Calculated properties

the decomposition of Rh(CH2CHCH2)(CO)2* to Rh(CH2CHCH2)(CO)* + CO* on CH3CH(CH2)CH3-covered Al/Rh-terminated RhAl(110) at 2.0 CH3CH(CH2)CH3/nm² (supercell area of 1.01 nm²) was studied in RPBE//rev-vdW-DF2 (remark: the layer rearranges into a higher form than its reference, and a lower one may exist; the top lies below the separated reactants or products), where its activation barrier from the adsorbed reactant equals -0.13 eV, its energy of the transition state relative to the gas-phase reactant equals -0.98 eV and its energy of the transition state less that on the clean surface, both relative to the gas equals 0.29 eV. An ordered monolayer of the phosphonic acid C6H2F5O3P (R-PO(OH)2 → RPO3H* + ½ H2, R = pentafluorophenyl) on bare RuAl(110) surface (3.99 molecules/nm², 2 per cell) was studied in r2SCAN+rVV10 on rev-vdW-DF2 geometries (remark: not checked against measurements; r2SCAN+rVV10's magnetism here may be an artefact), where its reaction energy per molecule (from the uncoated surface and the gas, negative if favourable) equals -2.50 eV and its work function of the uncoated surface equals 4.81 eV. Within r2SCAN+rVV10 on r2SCAN geometries, one impact of a neutral 50 eV Ar atom on Si(100)-(2×1), with one F on each dimer atom (incident at 55° from the normal, on a line that passes 1.84 Å from F 1.5 Å above the top and 1.23 Å from F 1.5 Å above the top, slab at 0 K, at the moment of the greatest force on the projectile) (remark: not checked against measurements; one trajectory, not a mean) is found to have a potential energy (relative to the slab at rest and the projectile far away) of 12.01 eV. RuCp2/TiC(100), bare surface (molecular adsorption, coverage 0.82 nm⁻²) was studied in vdW-DF2 (remark: the same calculation in r2SCAN+rVV10 missed its lab check), where its adsorption energy (negative if bound) equals -0.46 eV. A neutral Pb atom on Si's site in clean Si(001)-2×1, with its top two layers of Ge (2.36 nm² cell) was studied in r2SCAN+rVV10 (remark: this method missed its lab check; includes a rearrangement of the surface), where its segregation energy from the ninth atomic layer to the third atomic layer (under a dimer row) (negative if favourable) equals -0.48 eV. Within GGA-PBEsol, Ru_6/SiO2(101) (α-cristobalite, 4.9 NH2 nm⁻²) (lowest-energy structure found, unreacted with the surface) (remark: the same calculation in r2SCAN+rVV10 missed its lab check; an atom lies within the surface; may include a change of the surface itself; a cluster reacted with the surface in this method; the flat form may be barely stable, or a saddle; the surface is metastable, as it has a lower form; the flat form isn't level) is found to have an energy per atom relative to the bulk metal of 3.01 eV and a binding energy per atom against free atoms (positive if bound) of 4.76 eV. Within HSE06-D3//r2SCAN+rVV10, SiH2Cl2 on the SrO-terminated, hydroxylated tetragonal SrTiO3(001) surface (3.3 nm⁻² OH bridging two Sr atoms, 3.3 nm⁻² lattice OH) (molecular adsorption, coverage 0.83 nm⁻²) (remark: not checked against measurements; partly dissociated, with a bond stretched by over 18%; the real surface's reconstruction is left out; the surface is metastable, as it has a lower form; at best metastable, as a reacted form is lower in r2SCAN+rVV10; a bond of the surface opens) is found to have an adsorption energy (negative if bound) of -2.81 eV. oxygen vacancy near the a-ZrO2/a-SiO2 interface (z = 4.1 Å into a-SiO2 (z = 0 at interface 2), bonding neighbors: 2 Si) was studied in HSE06 (remark: one site in one model; a metastable level; this method missed its lab check; includes rebonding), where its mass-weighted displacement ΔQ between the charge states (+1/0) equals 13.3 amu^½ Å. A Zn atom (bonded to 4 O; 3.79 Å from the defect) at an O vacancy holding one H (charge +1; as H on metal; the missing O was bonded to 2 In and 1 Zn; nearest metals Zn at 1.8 Å, In at 2.1 Å, In at 2.6 Å, In at 3.7 Å and Zn at 3.8 Å) in a-In-Zn-O (cation ratio In:Zn = 2:1) was studied in r²SCAN (remark: such values missed their lab check; a learned potential made the glass; includes a lasting rearrangement of the glass), where its quadrupole coupling C_Q of ⁶⁷Zn equals 37.5 MHz and its field-gradient asymmetry η equals 0.78. Within PBEsol on rescaled r2SCAN geometries, S at an interstitial site in Si1 Ti1 (space group Pnma) (S2 partial pressure of 1 bar, provided no compound precipitates) (remark: not checked against measurements) is found to have a log10 of the solubility in S atoms per host atom (100 °C) of -29.7, a log10 of the solubility in S atoms per host atom (400 °C) of -18.9 and a log10 of the solubility in S atoms per host atom (800 °C) of -13.8. Within r2SCAN ΔSCF on HSE06 geometries, an In atom (bonded to 4 O at 2.04 to 2.32 Å and 1 Zn at 2.95 Å; 2.0 Å from the defect's centre; 7.0 Å into the amorphous In3GaZn2O8 from the interface) at an O vacancy (charge 0; 5.2 Å into the amorphous In3GaZn2O8 from the interface) in a stack of all-amorphous Al2O3-on-In3GaZn2O8 stack (remark: atoms' shifts narrowly missed their lab check; one small model of the interface) is found to have a core-level In 3d binding-energy shift (relative to the same atom without the defect) of -0.22 eV. Within r2SCAN ΔSCF on HSE06 geometries, a Ga atom (bonded to 3 N at 1.94 Å; 2.0 Å from the defect's centre; 6.1 Å into the Al0.25Ga0.75N from the interface at the N face (000-1) of GaN) at an N vacancy (charge +1; 6.1 Å into the Al0.25Ga0.75N from the interface at the Ga face (0001) of GaN) in a stack of pseudomorphic Al0.25Ga0.75N on GaN(0001) (remark: atoms' shifts narrowly missed their lab check; one small model of the interface; the alloy is an ordered stand-in; includes this model's interface dipole) is found to have a core-level Ga 2p binding-energy shift (relative to the mean line inside the GaN without the defect) of 0.60 eV. Within HISS, near-interfacial V_O defect with one N atom added, a-HfO2 on a-SiO2 (2.7 Å into the a-HfO2 from interface 1) (remark: one site in one model; not checked against measurements) is found to have a binding energy (positive if bound) relative to a free N atom (charge +1 before and after) of 3.91 eV, a binding energy (positive if bound) relative to a free N atom (charge 0 before and after) of 6.33 eV and a binding energy (positive if bound) relative to a free N atom (Fermi level at the CBM of amorphous HfO2) of 9.77 eV. An O atom (neighbours Ga at 1.85 Å (which has 4 O), Ga at 1.92 Å (4 O), Ga at 1.99 Å (4 O); 2.22 Å from the defect) at an O vacancy (charge +2; the missing O was bonded to 4 Ga; nearest metals Ga at 1.9 Å, Ga at 2.1 Å, Ga at 2.2 Å, Ga at 2.4 Å and Ga at 3.6 Å) in a-Ga-Zn-O (cation ratio Ga:Zn = 5:1) (1 eV smearing, energy calibration from the experimental ZnO peak position) was studied in r2SCAN with a full core hole (remark: such values missed their lab check; a learned potential made the glass), where its onset of the O K-edge absorption (where the cross-section reaches 0.25 Mb) equals 532.73 eV, its centroid of the O K-edge absorption (over 528 to 548 eV) equals 538.56 eV, its peak energy of the O K-edge absorption (1st of 2 peaks) equals 534.0 eV and its peak energy of the O K-edge absorption (2nd of 2 peaks) equals 537.6 eV. Within RPBE//rev-vdW-DF2, the reaction Rh(acac)(cod)* → Rh(CH3C(O)CHC(CH2)O)(cod)* + H* on Rh(211) precovered with 5.6 CH3 per nm² (1.78 nm² cell, acac: acetylacetonate, cod: 1,5-cyclooctadiene) (remark: the reactant is unbound in this method, so this means little) is found to have an activation barrier from the adsorbed reactant of 0.51 eV. Within LC-ωPBE-D3(BJ)/SMD//B3LYP-D4, the aqueous-phase H2O2 oxidation of the Si(OH)3-Si(SiH3)3 cluster model of Si at its Si-Si bond (extra explicit H2O: 3, etchant: 1 mol/L, reaction type: multistep oxidation) (remark: this method missed its lab check; in ωB97M-V/SMD it lies below a neighboring minimum, so is no barrier from that side) is found to have a Gibbs energy of the first transition state relative to the separated reactants (Si-O forms and H transfer, 25 °C) of 75.1 kJ/mol. Within r²SCAN, an In atom (with a share of the trapped electrons; neighbours O at 2.12, 2.13, 2.25, 2.28 and 2.37 Å; nearest metal In at 2.80 Å; 2.38 Å from the defect) at an O vacancy with one H 3.0 Å away (charge -1; as H on metal; the missing O was bonded to 2 In and 1 Zn; the metals nearest to the vacant site are In at 1.4 Å, In at 2.4 Å, Zn at 2.6 Å, Ga at 3.1 Å and In at 3.7 Å) in low-density amorphous InGaZnO4 (4.75 g/cm³) (remark: not checked against measurements; a learned potential made the glass; metals trap two of the electrons, and in HSE06 such forms are almost never as stable as charge +1; without the cell's charged background, about 0.2 eV higher per unit of positive charge; with the core hole its sign may differ) is found to have an initial-state In 1s binding-energy shift (relative to its element's mean in the defect-free film) of 0.21 eV and an initial-state In 1s binding-energy shift (relative to the same atom without the defect) of -0.01 eV. Within r2SCAN on HSE06 geometries, substitutional Zr on the Hf site paired with a native O interstitial in m-HfO2 (charge -1, spin 1/2, about C1 symmetry, nucleus: O with 1 O at 2.03 Å and 3 Hf at 2.08 to 2.20 Å, 2.03 Å from the atom with the most spin) (remark: this charge is never the stable one) is found to have a quadrupole coupling eQVzz/h of ¹⁷O of -4.06 MHz and a net spin on the atom (in its Voronoi cell) of 0.381 electrons. Within r²SCAN, Re_W substitutional defect in amorphous Ta40W35Si25 (site-averaged) (remark: a learned potential made the glass) is found to have a Bader charge of Re of -1.03 e, a Bader volume of Re of 19.4 Å³, a magnetic moment of Re of 0 μB and a distance from Re to its nearest atom of 2.46 Å. Within binary-encounter-Bethe (BEB) theory on G0W0 levels//ωB97X-D3(BJ), gaseous HfCp2Cl (name: chlorobis(cyclopentadienyl)hafnium) (remark: not checked against measurements) is found to have a peak total electron-impact ionization cross section of 33.1 Å² and an electron energy at the peak of the ionization cross section of 68 eV. Within r²SCAN, a Ga atom (bonded to 5 O; 3.97 Å from the defect) at interstitial H (charge -1; as H on metal; nearest metals Zn at 1.6 Å, Zn at 1.8 Å, Zn at 2.9 Å, In at 3.3 Å and Ga at 3.5 Å) in amorphous In-Ga-Zn oxide (In:Ga:Zn = 1:2:1) (remark: not checked against measurements; a learned potential made the glass; usually not the lowest form at this charge; includes a lasting rearrangement of the glass; without the cell's charged background, about 0.2 eV higher per unit of positive charge; with the core hole its sign may differ) is found to have an initial-state Ga 1s binding-energy shift (relative to its element's mean in the defect-free film) of -0.15 eV and an initial-state Ga 1s binding-energy shift (relative to the same atom without the defect) of -0.21 eV. a Sb adatom on Ti(0001) was studied in GGA-PBEsol (remark: not checked against measurements; the program warned about an electronic state), where its adsorption energy from the free atom (negative if bound) equals -4.837 eV. the reaction Al(N(CH3)3)* → Al* + N(CH3)3* on Al/Cu-terminated η2-CuAl(001) (axes b < c < a) was studied in r2SCAN+rVV10//rev-vdW-DF2 (remark: this method puts whole depositions too far uphill), where its reaction energy (each species adsorbed separately) equals -0.11 eV. the reaction HI* → H* + I* on Ru/Si-terminated CsCl-type RuSi(110) precovered with 5.1 I per nm² (supercell area of 0.97 nm²) was studied in RPBE//rev-vdW-DF2 (remark: not checked against measurements; the layer rearranges into a higher form than its reference, and a lower one may exist), where its reaction energy (each species adsorbed separately) equals -0.21 eV. Sc–O bond cleavage in ScCl2(H2O)-OSc(OH)2(H2O) (a cluster model of Sc2O3) by F⁻ in aqueous solution (explicit solvation by 3 further H2O, 1 mol dm⁻³ etchant, mechanism in which the metal first coordinates the new ligand) was studied in ωB97M-V/C-PCM//B3LYP-D4 (remark: this method missed its lab check; another path, with a much lower barrier, may be taken instead; the metal has fewer neighbors than in many solids, so may react far more easily than its film; the metal may hold too few waters; ωB97M-V's barriers on metals are below measured ones; forms with a further bridge, which can be much lower, were left out), where its Gibbs energy barrier at 25 °C (largest rise from the reactants or any minimum reached first) equals 58.6 kJ/mol and its log10 of the Eyring rate per bond in s⁻¹ (25 °C, 1 mol/L of etchant) equals 2.5. the aqueous conversion of [NbO(H2PO4)2(OH)(H2O)2] (octahedral, singlet, ligand bound by 2 phosphoryl O, protonated at phosphoryl O ×4) to [NbO(H2PO4)(H3PO4)(OH)2(H2O)] (octahedral, singlet, ligand bound by 2 phosphoryl O, protonated at phosphoryl O ×5) (balanced by liquid water; ligand, in any protonation state: phosphate) was studied in ωB97M-V/SMD//B3LYP-D4 with 12 explicit outer waters and a learned potential's vibrations (remark: not checked against measurements; unsure by about 10 kJ/mol), where its standard Gibbs energy change at 25 °C equals 29.0 kJ/mol. solid C3H12BN (SMILES [BH3-][NH2+]CCC) (molecular solid, P21/c, 4 f.u. per primitive cell) was studied in r2SCAN-D4//rev-vdW-DF2 (remark: the same calculation in rev-vdW-DF2 missed its lab check on differences between like compounds; melting and decomposition are ignored), where its log10 of the vapor pressure in Pa (25 °C) equals -0.7, its log10 of the vapor pressure in Pa (75 °C) equals 1.5, its log10 of the vapor pressure in Pa (125 °C) equals 3.1, its log10 of the vapor pressure in Pa (175 °C) equals 4.4 and its sublimation temperature at a vapor pressure of 1 Torr equals 366 K. Within r²SCAN, substitutional N on the S site paired with substitutional N on the S site in 2H-MoS2 (2H polytype, at the measured lattice, charge 0, D3h symmetry, local vibrational mode: the 4th highest of 4, mostly of atoms other than the defect's N and N, in a phonon gap) (remark: its lab check passed, but had no case like this; the structure may be metastable in r2SCAN) is found to have an isotope shift of the harmonic wavenumber (¹⁵N in place of ¹⁴N at both of the defect's N) of -0.3 cm-1. Within TASK on r2SCAN geometries, AlSb:C (F-43m, N_C = 5.4×10²⁰ cm⁻³, 3.12% of Al sites) (neutral dopant repeated periodically, cell clamped at the dopant-free r2SCAN+rVV10 lattice, SO coupling ignored) (remark: not checked against measurements) is found to have a shift on doping of the lowest level into which the conduction band edge splits (majority spin) of -0.095 eV, a spectral weight of the lowest level into which the conduction band edge splits (majority spin) of 59 %, a shift on doping of the second-lowest level into which the conduction band edge splits (majority spin) of 0.150 eV and a spectral weight of the second-lowest level into which the conduction band edge splits (majority spin) of 33 %. An O atom (bonded to 2 In and 1 Ga at 1.89 to 2.12 Å) in amorphous 1:4:1 indium-gallium-zinc oxide (pristine structure from quench run 3) was studied in HSE06 on r2SCAN geometries (remark: such values missed their lab check; a learned potential made the glass), where its quadrupole coupling C_Q of ¹⁷O equals 4.92 MHz. The reaction Al(CH3)2* → AlCH3* + CH3* (decomposition of an adsorbed fragment; the group's CH3 moves to a surface Ge atom that is three or more bonds from its site, and its Al atom bonds to a surface Ge atom that is bonded to its site) at neighbouring atoms of two dimers in one row (Ge-Al(CH3)2 and Ge-CH3) on otherwise clean Ge(001)-2×1 (2.56 nm² cell) was studied in RPBE//r2SCAN+rVV10 (remark: not checked against measurements; the initial surface has a lower form; the surface rearranged as it relaxed), where its reaction energy (to the product, at the best site found) equals -0.20 eV. Within RPBE//r2SCAN+rVV10, the reaction 1/2 Br2(g) → Br(surface) on initially bare InP(110), after adsorbing 4.1 Br per nm² (1.47 nm² cell) (remark: r2SCAN+rVV10 missed its lab check on metals; a rebuilt layer, which a real surface needn't reach) is found to have a mean reaction energy (from zero up to this coverage) of -1.30 eV and a mean reaction energy (from 2.7 per nm² up to this coverage) of -1.26 eV.